Computed values

pristine Ru(0001), reaction [C2H3O2]* + Ru(dmpd)2 → dmpd* + [C2H3O2]Ru(dmpd)* (Ru(dmpd)2 = bis(2,4-dimethylpentadienyl)ruthenium) at a full inhibitor layer of acetic acid (bound by AcOH → C2H3O2* + ½ H2; 7.6 per nm²), less one molecule per cell,, 1.57 nm² slab cell, gas phase at 10 Pa by transition-state theory on optB88-vdW//r2SCAN+rVV10 (remark: not checked against measurements; from a constrained structure, not a true saddle; the final products' energy is unknown; with estimated vibrations) -> log10 of the net rate per site in s⁻¹, ignoring competing reactions (150 °C) -56.3, log10 of the net rate per site in s⁻¹, ignoring competing reactions (250 °C) -46.1, log10 of the net rate per site in s⁻¹, ignoring competing reactions (350 °C) -39.1
amorphous Si3N4 with 4.3×10¹⁴ cm⁻² NH2 and 4.3×10¹⁴ cm⁻² NH, reaction N-H* + Ru(EtCp)2 → N-Ru(EtCp)* + EtCpH (Ru(EtCp)2 = bis(ethylcyclopentadienyl)ruthenium) at a full inhibitor layer of benzotriazole (bound by benzotriazole + NH2* → C6H4N3* + NH3; 3.4 per nm²), 1.16 nm² slab cell, gas phase at 10 Pa by transition-state theory on r2SCAN+rVV10 (remark: not checked against measurements; a structure isn't fully relaxed; from a constrained structure, not a true saddle; its edge-sharing tetrahedra may be unusually reactive; one patch of a glass that a learned potential made; the final products' energy is unknown; the slab has a lower form; with estimated vibrations) -> log10 of the net rate per site in s⁻¹, ignoring competing reactions (150 °C) -70.1, log10 of the net rate per site in s⁻¹, ignoring competing reactions (250 °C) -56.9, log10 of the net rate per site in s⁻¹, ignoring competing reactions (350 °C) -48.0
amorphous SiO2 with 4.1 OH per nm², reaction O-H* + AsH3 → O-AsH2* + H2, 1.45 nm² cell, gas at 10 Pa by transition-state theory on optB88-vdW//r2SCAN+rVV10 (remark: r2SCAN+rVV10 missed its lab check on sticking probabilities; one patch of a glass that a learned potential made; the slab has a lower form; with estimated vibrations) -> log10 of the net rate per site in s⁻¹, ignoring competing reactions (150 °C) -22.9, log10 of the net rate per site in s⁻¹, ignoring competing reactions (250 °C) -18.3, log10 of the net rate per site in s⁻¹, ignoring competing reactions (350 °C) -15.1, log10 of the net rate per site in s⁻¹, ignoring competing reactions (450 °C) -12.7
bare Pt(111), reaction Hf(NMe2)4 → C8H23HfN4* + H* (by C-H scission; Hf(NMe2)4 = tetrakis(dimethylamido)hafnium) at a full inhibitor layer of (dimethylamino)trimethylsilane (bound by SiMe3(NMe2) → SiC5H14N* + ½ H2; 1.8 per nm²), 1.67 nm² cell, gas at 10 Pa by transition-state theory on rev-vdW-DF2//r2SCAN+rVV10 (remark: not checked against measurements; assumes that the H is carried off; from a constrained structure, not a true saddle; with estimated vibrations) -> log10 of the net rate per site in s⁻¹, ignoring competing reactions (150 °C) -7.8, log10 of the net rate per site in s⁻¹, ignoring competing reactions (250 °C) -7.5, log10 of the net rate per site in s⁻¹, ignoring competing reactions (350 °C) -7.2
bare C54-TiSi2(001), reaction MoCl5 → MoCl4* + Cl* at a full inhibitor layer of pyridine (bound by pyridine → C5H4N* + H*; 3.8 per nm²), less one molecule per cell,, 1.57 nm² cell, gas at 10 Pa by transition-state theory on rev-vdW-DF2//r2SCAN+rVV10 (remark: not checked against measurements; other bonds change too; the inhibitors move aside, over an unknown barrier; the slab has a lower form; with estimated vibrations) -> log10 of the net rate per site in s⁻¹, ignoring competing reactions (250 °C) 4.1, log10 of the net rate per site in s⁻¹, ignoring competing reactions (400 °C) 4.1, log10 of the net rate per site in s⁻¹, ignoring competing reactions (550 °C) 4.0
bare Cu(111), reaction [C2H3O2]* + MoCl5 → Cl* + [C2H3O2]MoCl4* at a full inhibitor layer of acetic acid (bound by AcOH → C2H3O2* + ½ H2; 6.7 per nm²), less one molecule per cell,, 1.48 nm² cell, gas at 10 Pa by transition-state theory on r2SCAN+rVV10 (remark: not checked against measurements; from a constrained structure, not a true saddle; the adsorbed precursor is ionized, so this holds only at about one per cell; the product can fall back, so it assumes a further step that takes 1 s; the rate leaves out the wait in a deeper state, so may be far too fast; the top may be a constrained point on the way into the layer; with estimated vibrations) -> log10 of the net rate per site in s⁻¹, ignoring competing reactions (250 °C) 4.1, log10 of the net rate per site in s⁻¹, ignoring competing reactions (400 °C) 2.2, log10 of the net rate per site in s⁻¹, ignoring competing reactions (550 °C) -0.6
pristine Mo(110), reaction [C5H7O2]* + Ru(EtCp)2 → EtCp* + [C5H7O2]Ru(EtCp)* (Ru(EtCp)2 = bis(ethylcyclopentadienyl)ruthenium) at a full inhibitor layer of acetylacetone (enol) (bound by Hacac → C5H7O2* + ½ H2; 3.3 per nm²), 1.54 nm² slab cell, gas phase at 10 Pa by transition-state theory on r2SCAN+rVV10 (remark: not checked against measurements; from a constrained structure, not a true saddle; the final products' energy is unknown; with estimated vibrations) -> log10 of the net rate per site in s⁻¹, ignoring competing reactions (150 °C) -57.2, log10 of the net rate per site in s⁻¹, ignoring competing reactions (250 °C) -46.6, log10 of the net rate per site in s⁻¹, ignoring competing reactions (350 °C) -39.3
Cu2O(100) with bridging OH at an areal density of 5.6/nm², standing in for copper's native oxide, reaction [C4H9O3P]H* + Ru(EtCp)2 → [C4H9O3P]Ru(EtCp)* + EtCpH (Ru(EtCp)2 = bis(ethylcyclopentadienyl)ruthenium) at a full inhibitor layer of butylphosphonic acid (bound by BuPO3H2 + OH* → PC4H10O3* + H2O; 5.6 per nm²), less one molecule per cell,, 1.43 nm² slab cell, gas phase at 10 Pa by transition-state theory on HSE06-D3(BJ)//r2SCAN+rVV10 (remark: not checked against measurements; from a constrained structure, not a true saddle; the final products' energy is unknown; the reference layer relaxed to a lower form; with estimated vibrations) -> log10 of the net rate per site in s⁻¹, ignoring competing reactions (150 °C) -56.2, log10 of the net rate per site in s⁻¹, ignoring competing reactions (250 °C) -45.5, log10 of the net rate per site in s⁻¹, ignoring competing reactions (350 °C) -38.2
bare Co(0001), reaction Ru(EtCp)2 → C14H17Ru* + H* (by C-H scission; Ru(EtCp)2 = bis(ethylcyclopentadienyl)ruthenium) at a full inhibitor layer of butanethiol (bound by BuSH → C4H9S* + ½ H2; 6.1 per nm²), 1.47 nm² cell, gas at 10 Pa by transition-state theory on optB88-vdW//r2SCAN+rVV10 (remark: not checked against measurements; a surface atom is drawn up, over an unknown barrier; from a constrained structure, not a true saddle; the final products' energy is unknown; with estimated vibrations) -> log10 of the net rate per site in s⁻¹, ignoring competing reactions (150 °C) -52.2, log10 of the net rate per site in s⁻¹, ignoring competing reactions (250 °C) -42.5, log10 of the net rate per site in s⁻¹, ignoring competing reactions (350 °C) -35.9
pristine W(110), reaction [C6H13S]* + Mo(CO)6 → [C6H13S]Mo(CO)5* + CO at a full inhibitor layer of hexanethiol (bound by HexSH → C6H13S* + ½ H2; 6.1 per nm²), 1.48 nm² slab cell, gas phase at 10 Pa by transition-state theory on r2SCAN+rVV10 (remark: not checked against measurements; a higher saddle may lie on the way; from a constrained structure, not a true saddle; other bonds change too; the separated products may be too high; the top may be a constrained point on the way into the layer; with estimated vibrations) -> log10 of the net rate per site in s⁻¹, ignoring competing reactions (150 °C) -24.4, log10 of the net rate per site in s⁻¹, ignoring competing reactions (250 °C) -20.2, log10 of the net rate per site in s⁻¹, ignoring competing reactions (350 °C) -17.4
amorphous Si2N2O with 1.7 NH2, 3.4 OH and 3.4 NH per nm², reaction N-H* + AsH3 → N-AsH2* + H2, 1.18 nm² cell, gas at 10 Pa by transition-state theory on rev-vdW-DF2//r2SCAN+rVV10 (remark: this method missed its lab check on sticking probabilities; its edge-sharing tetrahedra may be unusually reactive; one patch of a glass that a learned potential made; the slab has a lower form; with estimated vibrations) -> log10 of the net rate per site in s⁻¹, ignoring competing reactions (150 °C) -21.4, log10 of the net rate per site in s⁻¹, ignoring competing reactions (250 °C) -17.1, log10 of the net rate per site in s⁻¹, ignoring competing reactions (350 °C) -14.2, log10 of the net rate per site in s⁻¹, ignoring competing reactions (450 °C) -12.1
a-Al2O3 slab with 7.2 surface OH per nm², reaction O-H* + MoO2Cl2 → O-MoO2Cl* + HCl at a full inhibitor layer of 1,2-ethanedithiol (bound by ethanedithiol + OH* → C2H5S2* + H2O; 2.7 per nm²), less one molecule per cell,, 1.11 nm² slab cell, gas phase at 10 Pa by transition-state theory on r2SCAN+rVV10 (remark: not checked against measurements; one patch of a glass that a learned potential made; the slab has a lower form; with estimated vibrations) -> log10 of the net rate per site in s⁻¹, ignoring competing reactions (250 °C) 2.3, log10 of the net rate per site in s⁻¹, ignoring competing reactions (400 °C) 1.5, log10 of the net rate per site in s⁻¹, ignoring competing reactions (550 °C) 1.0
a-HfO2 slab with 6.7 surface OH per nm², reaction SiMe3(NEt2) → SiMe3* + NEt2* (SiMe3(NEt2) = (diethylamino)trimethylsilane), 1.19 nm² slab cell, gas phase at 10 Pa by transition-state theory on rev-vdW-DF2//r2SCAN+rVV10 (remark: this method missed its lab check on sticking probabilities; a product has no bond to the surface, and might desorb; one patch of a glass that a learned potential made; the product can fall back, so it assumes a further step that takes 1 s; with estimated vibrations) -> log10 of the net rate per site in s⁻¹, ignoring competing reactions (150 °C) -15.3, log10 of the net rate per site in s⁻¹, ignoring competing reactions (250 °C) -14.5, log10 of the net rate per site in s⁻¹, ignoring competing reactions (350 °C) -14.9, log10 of the net rate per site in s⁻¹, ignoring competing reactions (450 °C) -15.2
a-TiO2 slab with 4.1 surface OH per nm², reaction BuPO3H2* → BuPO3H2 at a full inhibitor layer of butylphosphonic acid (bound by BuPO3H2 + OH* → PC4H10O3* + H2O; 3.4 per nm²), in-plane cell area 1.46 nm² by transition-state theory on rev-vdW-DF2//r2SCAN+rVV10 (remark: r2SCAN+rVV10 missed its lab check on layers' densities and losses; from a constrained structure, not a true saddle; one patch of a glass that a learned potential made; the loss may only thin the layer; with estimated vibrations) -> log10 of the net rate per site in s⁻¹, ignoring competing reactions (150 °C) -8.2, log10 of the net rate per site in s⁻¹, ignoring competing reactions (250 °C) -2.5, log10 of the net rate per site in s⁻¹, ignoring competing reactions (350 °C) 1.2, log10 of the net rate per site in s⁻¹, ignoring competing reactions (450 °C) 4.0
H-passivated Si(110) with a single H bonded to every outermost Si atom, reaction Si-H* + aniline → Si-NHPh* + H2, 1.25 nm² slab cell, gas phase at 10 Pa by transition-state theory on HSE06-D3(BJ)//r2SCAN+rVV10 (remark: r2SCAN+rVV10 missed its lab check on sticking probabilities; with estimated vibrations) -> log10 of the net rate per site in s⁻¹, ignoring competing reactions (150 °C) -19.8, log10 of the net rate per site in s⁻¹, ignoring competing reactions (250 °C) -16.2, log10 of the net rate per site in s⁻¹, ignoring competing reactions (350 °C) -13.7, log10 of the net rate per site in s⁻¹, ignoring competing reactions (450 °C) -11.9
hydroxylated monoclinic ZrO2(-111), with 4.5 bridging OH per nm², reaction Ru(tmm)(CO)3 → Ru(tmm)(CO)2* + CO (Ru(tmm)(CO)3 = tricarbonyl(trimethylenemethane)ruthenium) at a full inhibitor layer of aniline (bound by aniline + OH* → C6H6N* + H2O; 2.3 per nm²), 1.33 nm² cell, gas at 10 Pa by transition-state theory on ωB97M-V//r2SCAN+rVV10 (remark: not checked against measurements; other bonds change too; with estimated vibrations) -> log10 of the net rate per site in s⁻¹, ignoring competing reactions (150 °C) -16.7, log10 of the net rate per site in s⁻¹, ignoring competing reactions (250 °C) -13.7, log10 of the net rate per site in s⁻¹, ignoring competing reactions (350 °C) -11.6
Si0.5Ge0.5(100)-(2×1), with one H on each dimer atom, reaction Ge-H* + PH3 → Ge-PH2* + H2, 1.22 nm² cell, gas at 10 Pa by transition-state theory on rev-vdW-DF2//r2SCAN+rVV10 (remark: this method missed its lab check on sticking probabilities; one random arrangement of the alloy; with estimated vibrations) -> log10 of the net rate per site in s⁻¹, ignoring competing reactions (150 °C) -18.8, log10 of the net rate per site in s⁻¹, ignoring competing reactions (250 °C) -15.0, log10 of the net rate per site in s⁻¹, ignoring competing reactions (350 °C) -12.3, log10 of the net rate per site in s⁻¹, ignoring competing reactions (450 °C) -10.4
pristine (100) surface of TiN, reaction [C4H9S]* + Zr(NMe2)4 → NMe2* + [C4H9S]Zr(NMe2)3 (Zr(NMe2)4 = tetrakis(dimethylamido)zirconium) at a full inhibitor layer of butanethiol (bound by BuSH → C4H9S* + ½ H2; 5.6 per nm²), less one molecule per cell,, 1.78 nm² slab cell, gas phase at 10 Pa by transition-state theory on rev-vdW-DF2//r2SCAN+rVV10 (remark: not checked against measurements; a higher saddle may lie on the way; from a constrained structure, not a true saddle; its electronic state is in doubt; other bonds change too; the reference layer relaxed to a lower form; with estimated vibrations) -> log10 of the net rate per site in s⁻¹, ignoring competing reactions (150 °C) -43.1, log10 of the net rate per site in s⁻¹, ignoring competing reactions (250 °C) -36.3, log10 of the net rate per site in s⁻¹, ignoring competing reactions (350 °C) -31.7